DFT results

compound; space group; system; method; remark; highest zone-center phonon frequency [cm⁻¹]
GeSi₅C₆; R3; -; r2SCAN; without LO-TO splitting; 848
yttrium cobalt boride (YCo₃B₂); P6/mmm; at 15 GPa; r2SCAN; without LO-TO splitting; 674
titanium nitride (Ti₄N₃); Cmmm; -; PBEsol; without LO-TO splitting; 644
intermetallic Ta₂VMnCo₂; C2/m; -; PBEsol; without LO-TO splitting; 348
intermetallic MnNi₅; Cmmm; +1.12% shear strain between [100] and [010]; PBEsol; without LO-TO splitting; 292
InAlB2N4; I-42m; -; PBEsol; without LO-TO splitting; 891
sodium beryllium phosphide (NaBeP); P-6m2; -; PET-MAD-S 1.6 (machine-learned potential); without LO-TO splitting; 642
Ni₂BaSi₂O₇; I4/mmm; -; SevenNet-0 (machine-learned potential); "not the ground state; without LO-TO splitting"; 762
stannite-type ZnCu₂GeS₄; -; +1.6% uniaxial strain along [001]; PBEsol; without LO-TO splitting; 367
Sc2AgGa3; Pmm2; at 12 GPa; r2SCAN; without LO-TO splitting; 292
calcium yttrium gold germanide (CaYAu₂Ge₂); P-3m1; -; r2SCAN; without LO-TO splitting; 203
intermetallic Ta₃NbRh₄In₂; Amm2; +0.8% biaxial strain in the (010) plane; PET-OMAD-S (machine-learned potential); without LO-TO splitting; 224
nickel zirconium fluoride (NiZrF₆); Fm-3m; +0.75% biaxial strain in the (001) plane; PET-OMat-S (machine-learned potential); without LO-TO splitting; 644
zirconium palladium nitride (Zr₂PdN); R-3m; -; PET-OMat-S (machine-learned potential); without LO-TO splitting; 486
Cu₃AsSe₄; P-43m; -; PBEsol; without LO-TO splitting; 219
barium iron carbide (BaFe₂C₂); I4/mmm; +1.5% biaxial strain in the (001) plane; SOGGA; without LO-TO splitting; 628